Computed values

Within ωB97M-V//ωB97X-D3(BJ), the gas-phase dissociation Zn(allyl)Cl⁺ → ZnCl + allyl⁺ (remark: not checked against measurements) is found to have an energy of dissociation at 0 K of 1.93 eV. A Zn atom (neighbours O at 1.90, 1.99, 2.01 and 2.13 Å; H at 1.74 Å; nearest metal Zn at 2.96 Å; 1.74 Å from the defect) at interstitial H (charge 0; as H on metal; nearest metals Zn at 1.7 Å, Zn at 1.8 Å, Ga at 2.9 Å, Ga at 3.0 Å and In at 3.1 Å) in amorphous 1:4:1 indium-gallium-zinc oxide was studied in HSE06 on r2SCAN geometries (remark: a learned potential made the glass; the structure isn't a minimum in HSE06; the isotropic part lacks core polarization; this form is never the stable one in HSE06), where its Fermi contact term a_iso for ⁶⁷Zn equals -50.5 MHz, its smallest-magnitude principal component of the zinc-67 hyperfine interaction equals -35.0 MHz, its ⁶⁷Zn HFC tensor principal value of intermediate magnitude equals -48.9 MHz and its principal ⁶⁷Zn hyperfine coupling constant of largest magnitude equals -67.7 MHz.